Crystal	Symmetry	System	Functional	Remark	Result
monoclinic HfO2	P21/c	Sn on Hf's site next to Sr on Hf's site, charge -1, spin 1/2, about C1 symmetry, nucleus: Hf with 7 O at 2.04 to 2.21 Å, 2.17 Å from the atom with the most spin	hybrid DFT (HSE06)	this charge is never the stable one; the isotropic part lacks core polarization	principal component of A(¹⁷⁷Hf) with the smallest absolute value -8.92 MHz; hafnium-177 hyperfine interaction tensor eigenvalue with the middle absolute value -9.33 MHz; largest-magnitude principal value of the ¹⁷⁷Hf hyperfine tensor -10.6 MHz
beta-Ga2O3	C2/m	zinc-germanium pair (Zn_Ga–Ge_Ga), charge +1, spin 1/2, on the Ga site with 4 O at a mean 1.84 Å and the Ga site with 4 O at a mean 1.84 Å, about C1 symmetry, nucleus: Ge with 4 O at 1.74 to 1.78 Å, part of the defect, 4.73 Å from the atom with the most spin	hybrid DFT (HSE06)	the isotropic part lacks core polarization	⁷³Ge principal hyperfine coupling constant of smallest magnitude 0.08 MHz; ⁷³Ge A-tensor principal component (second largest in magnitude) 0.14 MHz; largest-magnitude principal value of the ⁷³Ge hyperfine tensor 0.15 MHz
undercoordinated Ge atom (three bonds to Si, one dangling bond) near the boundary between SiO2 and the (001) surface of relaxed Si0.75Ge0.25	-	0.5 Å into the Si0.75Ge0.25 from interface 2, total charge 0, reaction: Ge• + HF → Ge-F + H	DFT (r2SCAN)	one path at one site in one model; the released atom ends up bonded, not free; not checked against measurements	energy barrier from the initial state to the transition state 1.26 eV
antipolar Pbca phase of Hf0.5Zr0.5O2 with La substituted on 12.5% of the cation sites and 3.12% of the O sites vacant for charge compensation	-	lattice-matched to the polar phase's (111) plane under +2% biaxial strain, own minimum-energy orientation, cation disorder from a single Hf14Zr14La4O62 SQS	r2SCAN+rVV10	not checked against measurements	smallest of the three pseudocubic lattice parameters 5.129 Å; bpc (apc ≤ bpc ≤ cpc) 5.200 Å; longest pseudocubic axis 5.317 Å
the reaction Al(CH3)2Cl* → Al(CH3)Cl* + CH3* on Al/Sc-terminated Al3Sc(111) precovered with 16.4 Al per nm²	-	1.16 nm² cell	RPBE//rev-vdW-DF2	the saddle has no imaginary mode on a rigid slab; the surface itself rearranges	ETS − E(gas-phase reactant) -0.35 eV
α-cristobalite SiO2(101) with 2.4 OSiMe3 and 2.4 OH per nm²	-	S atom (in a molecule with no bond to the surface; bonded to 3 O and C) of intact adsorbed MeSO3H, coverage 0.61 per nm²	r2SCAN ΔSCF on r2SCAN+rVV10 geometries	its lab check passed, but had no case like this; one of several forms of this termination	S 2p3/2 binding energy (referenced to the vacuum level of the adsorbate-free surface, calibrated to one measured line) 173.72 eV
In2O3 (amorphous)	-	In atom (bonded to 5 O at 2.06 to 2.20 Å), undefected host, quenched structure no. 7	LAK on r2SCAN geometries	such values missed their lab check, which had only other elements; a learned potential made the glass	¹¹⁵In NMR quadrupolar coupling parameter C_Q 178 MHz
single gas-phase pair of neutral Hf and Tl atoms	-	most stable electronic state found, E = 0 for the dissociated atoms	scalar-relativistic LDA	not checked against measurements; lacks spin-orbit coupling, which matters here	two-body interaction energy at 2 Å separation 3.091 eV; two-body interaction energy at 2.2 Å separation -0.088 eV; two-body interaction energy at 2.4 Å separation -1.429 eV; two-body interaction energy at 2.6 Å separation -2.082 eV
tetragonal P42/nmc Hf0.5Zr0.5O2 with Mg and Ta substituting 6.25% and 12.5% of the cations, respectively	-	cell and ions relaxed to zero stress, single Hf13Zr13Ta4Mg2O64 SQS cell	r2SCAN+rVV10	not checked against measurements; the tetragonal cell is distorted, and is tetragonal only on average	smallest of the three pseudocubic lattice parameters 5.042 Å; bpc (apc ≤ bpc ≤ cpc) 5.057 Å; longest pseudocubic axis 5.186 Å
a-InGaO (In:Ga = 2:1)	-	O atom (bonded to 2 In and 1 Ga; 1.84 Å from the defect) at interstitial H (charge +1; as a hydroxyl; nearest metals Ga at 2.4 Å, In at 2.6 Å, Ga at 2.7 Å, In at 2.7 Å and Ga at 2.8 Å)	DFT (r2SCAN)	such values missed their lab check; a learned potential made the glass	nuclear quadrupole coupling constant C_Q of ¹⁷O 4.31 MHz; η (EFG) 0.42
interstitial molecular O2 in amorphous gallium zinc oxide (Ga:Zn = 1:2)	-	adjacent to a void, where the charge 0 state is a triplet O2 molecule with one O bound to Zn (2.49 Å) and one bound to no metal	HISS	a learned potential made the glass; not checked against measurements, and a related check on crystals missed; one site in one model	effective electron–electron correlation energy U 0.12 eV
Pca2_1 Hf0.5Zr0.5O2(001) ferroelectric capacitor with W(001) electrodes under short-circuit boundary conditions	-	tFE = 8 cation layers, cation-ordered, W (bcc) strained to the FE, abrupt interfaces, single domain, P referenced to Fm-3m fluorite	r2SCAN+rVV10	this method missed its lab check; the electrode is strained by up to 5.2%; includes any change in the interface's bonding	change in the interfacial barrier EC − EF on ferroelectric switching (P away from minus toward the electrode) -0.30 eV; effective screening length of the electrodes -0.023 Å
wurtzite-structure AlN containing 16.7 at.% beryllium and 16.7 at.% tin relative to total cations	-	cell and ions relaxed to zero stress, single Al32Be8Sn8N48 SQS cell	r2SCAN+rVV10	-	mean Bader charge on Al atoms 2.50 e; mean Bader charge on Sn atoms 2.04 e
amorphous In-Ga-Zn oxide (In:Ga:Zn = 10:1:1)	-	O atom (bonded to 3 In and 1 Ga; 3.59 Å from the defect) at interstitial H (charge -1; as H on metal; nearest metals In at 1.8 Å, Zn at 2.7 Å, In at 2.9 Å, In at 3.3 Å and Ga at 3.3 Å)	HSE06 on r2SCAN geometries	such values missed their lab check; a learned potential made the glass; the structure isn't a minimum in HSE06; usually not the lowest form at this charge	nuclear quadrupole coupling constant C_Q of ¹⁷O -2.43 MHz
amorphous multicomponent oxide with In, Ga and Zn cations in a mole ratio of 1:4:1	-	Ga atom (bonded to 4 O; 3.19 Å from the defect) at an O vacancy holding one H (charge -1; as H on metal; the missing O was bonded to 2 Ga and 1 Zn; nearest metals Zn at 1.6 Å, Ga at 1.7 Å, Ga at 1.9 Å, Ga at 3.2 Å and Ga at 3.2 Å)	DFT (r2SCAN)	not checked against measurements; a learned potential made the glass; metals trap two of the electrons, and in HSE06 such forms are almost never as stable as charge +1; without the cell's charged background, about 0.2 eV higher per unit of positive charge; with the core hole its sign may differ	initial-state Ga 1s binding energy relative to the average for gallium in the defect-free film 0.43 eV; Ga 1s binding energy shift without final-state effects, relative to the same atom in the absence of the defect -0.02 eV
monoclinic ZrO2	P21/c	Se on O's site, on the O site with 3 Zr neighbours at a mean 2.09 Å, net spin 0 μB at charge 0 and 1 μB at charge -1	DD-r2SCAN	from an extrapolated curve; such barriers missed their lab check, and real ones can be far lower	classical barrier for electron capture at charge state 0 (configuration-coordinate diagram) 0.01 eV; non-radiative electron-capture barrier by Marcus theory, starting from charge state 0 0.02 eV
O₂Si≡Si• centre near the SiO2/Si(111) interface	-	1.4 Å into the amorphous SiO2 from interface 1, total charge +1, reaction: Si-H + H in a bond of the channel → bare Si + H2	HSE06 + transition-state theory with a kT/h prefactor	one path at one site in one model; this method missed its lab check	log10(k_reverse [s⁻¹]) at 125 °C, incl. ZPE 0.2; log10(k_reverse [s⁻¹]) at 400 °C, incl. ZPE 5.6
Tl-doped Si3Ge (P-4m2, 3.12% of Ge sites substituted, 3.8×10²⁰ cm⁻³)	-	ordered alloy, neutral dopants in a periodic supercell, undoped r2SCAN lattice parameters, without SOC	LAK on r2SCAN geometries	the same calculation in HSE06 missed its lab check	computed ΔEg (undoped host, same hole density, jellium background) 0.007 eV; optical mass of the pristine host at the same hole density with compensating jellium 0.340 m_e; unscreened plasma energy of the undoped host at the same hole concentration with a jellium background 1.24 eV
Sn_5 on single-layer MoSe2	-	most stable cluster geometry obtained, surface reaction not included	rev-vdW-DF2	the same calculation in r2SCAN+rVV10 missed its lab check	−E_form per atom of the adsorbed cluster, relative to isolated adatoms (positive = stable) 1.53 eV; energy required to detach a single atom from the cluster onto the bare surface as an isolated adatom 2.01 eV; energy required to break up into separate 3- and 2-atom clusters on the surface 2.43 eV
Si dangling bond (backed by three C) with N in place of the Si near the interface of SiO2 on the polar faces of 4H-SiC (model 2)	-	interface 1 (SiO2 on the silicon face, (0001), of 4H-SiC), 0.8 Å into the 4H-SiC	hybrid DFT (HSE06)	one site in one model; this method missed its lab check	a_iso (14N, atom with the most spin, q = +1) 49.9 MHz
SiCl4/WSi2(112) adsorption system (tetragonal phase, Si-terminated, 14.5 Si/nm² preadsorbed)	-	periodic surface cell of 1.24 square nanometres	rev-vdW-DF2	this method missed its lab check on clean surfaces; an adsorbed state may be short-lived; the search may have missed a lower arrangement of the layer	binding energy to the surface (negative if bound) -0.42 eV; change in adsorption energy relative to the clean surface (positive = weaker binding) -0.01 eV
a free-standing (001) film of 6 cation layers cut from monoclinic (P21/c) ZrO2	-	2×1 cell, bare, doped with 1 Al for Zr and 1 interstitial H per 54 Å² cell, dopants in the outermost cation layer	r2SCAN+rVV10	not checked against measurements; includes a lasting rearrangement of the host	mean bond-vector displacement upon doping in cation plane 1 from the face nearest the dopants 0.80 Å; mean bond-vector displacement upon doping in cation plane 2 from the face nearest the dopants 0.33 Å; mean bond-vector displacement upon doping in cation plane 3 from the face nearest the dopants 0.10 Å; mean bond-vector displacement upon doping in cation plane 4 from the face nearest the dopants 0.04 Å; mean bond-vector displacement upon doping in cation plane 5 from the face nearest the dopants 0.03 Å; mean bond-vector displacement upon doping in cation plane 6 from the face nearest the dopants 0.02 Å
InMe3 adsorbed on bare tetragonal W2N(001), of the β-Mo2N type	-	coverage 0.68 per nm², reacted: split into InCH3 (on W) and 2 × CH3 (on W), 2 In-C bonds opened	vdW-DF2	the same calculation in r2SCAN+rVV10 missed its lab check; the clean slab has a lower form in this method; the surface is metastable, as it has a lower form	energy of reactive adsorption from the gas phase, negative for exothermic adsorption -3.18 eV
Ni2Si	Pnma	ruthenium interstitial defect	PBEsol on r2SCAN geometries	not checked against measurements; it pushes an atom of Ni off its site	heat of solution of Ru from bulk ruthenium 3.25 eV